Computed values

- Mg<sub>2</sub>SrO<sub>3</sub> (Cmc2<sub>1</sub>), spin-unpolarized: r²SCAN formation enthalpy -2.87 eV per atom